First-principles data

formula  space group  case  method  remark  result
SiHBr adsorbed on the Mo(110) surface  -  -  rev-vdW-DF2  some starts fell apart, so it may be short-lived  net Bader charge of the adsorbate -0.49 e; work function change upon adsorption at one adsorbate per 1.12 nm² 0.20 eV; highest harmonic vibrational frequency of the adsorbate 1522 cm-1
gaseous NiCl2(OH2)  -  -  ωB97M-V//PBE0-D3(BJ)  -  EBS(MS = 0) − E(S = 1) 59.7 kJ mol⁻¹
vapor-phase oxidative addition (OA) step Ni(PF3)3 + SiH2Cl2 → NiH(SiHCl2)(PF3)3  -  -  PBE0-D3(BJ)//ωB97X-D3(BJ)  the same calculation in ωB97M-V missed its lab check on transition metals' reaction enthalpies; the bond is only partly broken in the product  H(products) − H(reactants) at 298 K -74.4 kJ mol⁻¹
MoO2 adsorbed on the Mo/N-terminated (001) surface of β-Mo2N  -  -  RPBE//rev-vdW-DF2  the same calculation in rev-vdW-DF2 missed its lab check on binding energies  harmonic free energy of adsorption at 10 Pa and 200 °C -3.48 eV; harmonic free energy of adsorption at 10 Pa and 300 °C -3.19 eV; harmonic free energy of adsorption at 10 Pa and 400 °C -2.90 eV
electron-attachment-induced CO loss from gas-phase MoCl2(CO)3 giving MoCl2(CO)2⁻  -  -  r²SCAN-D4//ωB97X-D3(BJ)  not checked against measurements; a ground state's spin is unsure  minimum energy thermochemically required for the reaction at 0 K -1.77 eV
a-InGaZnO (In:Ga:Zn = 1:4:1)  -  O vacancy (charge +1; the missing O was bonded to 1 In, 2 Ga and 1 Zn; nearest metals Ga at 1.7 Å, Zn at 2.0 Å, Ga at 2.3 Å, In at 2.4 Å and Ga at 3.5 Å)  r²SCAN  not checked against measurements; a learned potential made the glass; this form is never the stable one in HSE06  standard deviation of the complete electron paramagnetic resonance line shape from hyperfine coupling to indium, gallium and hydrogen nuclei 69.5 mT; rms width of the whole ESR spectrum from In, Ga and H hyperfine coupling with the dominant nucleus omitted 5.3 mT; spin participation ratio (as a fraction of a cell of about 170 atoms) 0.039
amorphous InGaZnO4 of low density (5.24 g/cm³)  -  H atom (neighbours Zn at 1.74 Å (which has 3 O), Zn at 1.76 Å (4 O); nearest O at 2.39 and 2.49 Å) with the most spin in its sphere at interstitial H (charge 0; as H on metal; nearest metals Zn at 1.7 Å, Zn at 1.8 Å, In at 3.0 Å, Zn at 3.1 Å and Ga at 3.5 Å)  LAK on r²SCAN geometries  a learned potential made the glass; the structure isn't a minimum in HSE06; this form is never the stable one in HSE06  ¹H isotropic hyperfine coupling constant 718 MHz; weakest principal hyperfine coupling to the hydrogen-1 nucleus 716 MHz; ¹H hyperfine coupling tensor principal component (intermediate in magnitude) 717 MHz; strongest principal hyperfine coupling to the hydrogen-1 nucleus 720 MHz
the gas-phase reaction Ta(SiH3)F4 → Ta(SiH3)F3 + F  -  -  a collision-limit estimate on CCSD(T)//PBE0-D3(BJ)  not checked against measurements  upper bound on log10(k∞/s⁻¹) at 200 °C -46.4; upper bound on log10(k∞/s⁻¹) at 300 °C -35.1; upper bound on log10(k∞/s⁻¹) at 400 °C -27.2
H-terminated Si(100)-(2×1), one H per surface dimer atom  -  reaction Si-H* + Ru(cymene)(chd) → Si-Ru(cymene)(chd·H)* (Ru(cymene)(chd) = (1,3-cyclohexadiene)(p-cymene)ruthenium), 10 Pa gas pressure, 1.18 nm² cell  transition-state theory on optB88-vdW//r²SCAN+rVV10  r2SCAN+rVV10 missed its lab check on sticking probabilities; a lower path may exist; crowded by its periodic images; the saddle covers only part of the step; with estimated vibrations  Arrhenius activation energy at 250 °C, relative to the adsorbed state 1.38 eV; base-10 logarithm of the unimolecular rate constant from the adsorbed state in s⁻¹ at 250 °C 0.1; log₁₀ of the forward reaction rate per surface site (s⁻¹) at 250 °C, back reaction ignored -5.2
the gas-phase dissociative electron attachment e⁻ + MgF(OH) → Mg(OH) + F⁻  -  -  CCSD(T)//ωB97X-D3(BJ)  not checked against measurements  minimum energy thermochemically required for the reaction at 0 K 2.76 eV
4H-SiC  -  B at an interstitial site (B_i), 4H host, 1×10²⁰ defects per cm³ in charge state +1, scattering by free electrons and holes omitted  PBEsol (partly with r²SCAN force constants) + T-matrix and Boltzmann transport  the same calculation in r2SCAN missed its lab check on dopants that give free carriers; the defect's scattering is probably a little low; from a small supercell, whose images affect the defect strongly  ⟨τph-def⁻¹⟩ at 2 THz (IFC perturbation only) 0.062 ns⁻¹; ⟨τph-def⁻¹⟩ at 3 THz (IFC perturbation only) 0.40 ns⁻¹; ⟨τph-def⁻¹⟩ at 4 THz (IFC perturbation only) 1.9 ns⁻¹; ⟨τph-def⁻¹⟩ at 6 THz (IFC perturbation only) 52 ns⁻¹; ⟨τph-def⁻¹⟩ at 8 THz (IFC perturbation only) 94 ns⁻¹; ⟨τph-def⁻¹⟩ at 12 THz (IFC perturbation only) 78 ns⁻¹
rearranged form of bare β-Ga2O3(010), after replacing 10.2 O per nm² by S  -  reaction O(surface) + 1/2 S2(g) → S(surface) + 1/2 O2(g), 1.37 nm² surface cell  rev-vdW-DF2//r²SCAN+rVV10  not checked against measurements; a rebuilt layer, which a real surface needn't reach  average reaction energy from zero to this coverage 1.07 eV
tetragonal (P42/nmc) HfO2 with Ca on 3.12% of the cation sites and compensating vacancies on 1.56% of the O sites  -  clamped to the polar phase's (001) plane at 0% biaxial strain, in its own lowest orientation, one quasi-random Hf31CaO63 cell  r²SCAN+rVV10  this method missed its lab check; linear only in small fields; functionals disagree widely  direction-averaged clamped-strain static permittivity 138.9; ε⊥ at constant strain (4-fold axis in-plane) 233.4; lowest principal low-frequency permittivity at constant strain, electronic plus ionic 18.9; intermediate principal static κ at fixed strain 76.0; largest principal static dielectric constant at fixed strain 321.9
atomic O adsorbed on a free sheet of graphene  -  areal density of adsorbates: 0.77 nm⁻²  RPA@PBEsol//r²SCAN+rVV10  not checked against measurements; the RPA's k-mesh may be too coarse  adsorption energy, defined as E(adsorbate/surface) − E(surface) − E(free adsorbate) -1.27 eV
the reaction cyclo[C(CHCH2)CHCHCHCHCH]* → cyclo[C(CHCH)CHCHCHCHCH]* + H* on Ru(10-11)  -  -  harmonic transition-state theory on optB88-vdW//rev-vdW-DF2  the same calculation in rev-vdW-DF2 missed its lab check on barriers  log₁₀ of the forward rate constant kf (s⁻¹) at 200 °C 9.3; log₁₀ of the forward rate constant kf (s⁻¹) at 300 °C 10.0; log₁₀ of the forward rate constant kf (s⁻¹) at 400 °C 10.5; lg(k_rev/s⁻¹) at 300 °C, site-normalised, unit coverages 7.6; log10 of the reactive uptake coefficient per gas-surface collision at T = 300 °C 0.0
bare Cu(111)  -  reaction C4H10N* + H2O → BuNH2 + OH* at a full inhibitor layer of butylamine (bound by BuNH2 → C4H10N* + ½ H2; 6.1 per nm²), 1.48 nm² cell  r²SCAN+rVV10  an unconfirmed saddle  dTS(H–N) of the bond formed in the reaction 1.69 Å; dTS(O–H) of the bond cleaved in the reaction 1.00 Å; N-Cu interatomic distance at the TS geometry (shorter of two bonds broken in the reaction) 1.95 Å; nitrogen–copper distance in the transition state for the longer of the two such bonds broken in the reaction 2.42 Å; lower bound on the imaginary frequency of the transition state 53 cm-1
w-AlN  -  P at an interstitial site (P_i), direction-averaged, q = -1, n_def = 1e20 cm⁻³, carrier-phonon scattering not included  r²SCAN + T-matrix and Boltzmann transport  this method missed its lab check on dopants that give free carriers; the defect's scattering is probably a little low  lattice thermal conductivity at 300 K with defect scattering from force-constant changes only (defect mass neglected) 95.0 W/mK
a-InGaZnO (In:Ga:Zn = 1:3:6)  -  In atom (bonded to 4 O and 1 H; to 5 O without the defect; 1.92 Å from the defect) at an O vacancy holding one H (charge +1; as H on metal; the missing O was bonded to 1 In and 2 Zn; nearest metals Zn at 1.9 Å, In at 2.1 Å, Zn at 2.4 Å, Zn at 3.0 Å and Zn at 3.0 Å)  r²SCAN  such values missed their lab check, which had only other elements; a learned potential made the glass  ¹¹⁵In quadrupolar coupling constant C_Q -307 MHz; ηQ 0.58
zinc-blende GaAs  F-43m  interstitial Ru  HSE  a lower state may be missing; spin-orbit coupling matters here, and is left out; less sure for a partly filled d or f shell; a charge may not be stable; this method missed its lab check  (+1/+2) defect level above the top of the valence band 0.19 eV; (+1/+2) defect level below the bottom of the conduction band 1.17 eV
m-HfO2  -  C at an interstitial site (C_i), N↑ − N↓ equivalent to 0 μB at q = +4 and 1 μB at q = +3, higher-lying local minimum at q = +3  HSE  one charge is never the lowest (negative U)  generalized coordinate change ΔQ, charge states +4/+3 3.20 amu^½ Å; maximum atomic displacement between charge states +4 and +3 0.17 Å
the gas-phase dissociation InHEt2 → InHEt + C2H5  -  -  B2GP-PLYP-D3(BJ)//ωB97X-D3(BJ)  not checked against measurements  bond cleavage energy at 0 K 2.41 eV
SiI3CH3* on Si-terminated TaSi2(10-12)  -  -  RPBE//rev-vdW-DF2  the same calculation in rev-vdW-DF2 missed its lab check  energy of adsorption (negative = exothermic) 0.47 eV; formation energy relative to CH4(g), SiH4(g), HI(g) and H2(g) -1.12 eV
the gas-phase dissociative ionization e⁻ + Ir(NMe2)2 → Ir(NMe2) + NMe2⁺ + 2 e⁻  -  -  r²SCAN-D4//ωB97X-D3(BJ)  not checked against measurements; a ground state's spin is unsure; the ion is taken intact, though it has a lower isomer  minimum energy thermochemically required for the reaction at 0 K 12.04 eV
dried amorphous SiO2, with strained, exposed Si and 1.4 free OH per nm²  -  Mg atom (in C5H5Mg; bonded to 5 C, and to O of the surface) of reacted MgCp2 (split into C5H5Mg (on O) and C5H5 (on Si)), coverage 0.69 per nm²  HSE06 ΔSCF on r²SCAN+rVV10 geometries  its lab check passed, but had no case like this; one small patch, and a learned potential made the glass; the surface is metastable, as it has a lower form; its calibration, in a metal, may not carry over; other products may be lower  Mg 2p3/2 BE (vs. E_vac of the adsorbate-free surface, one-point calibration to experiment) 57.18 eV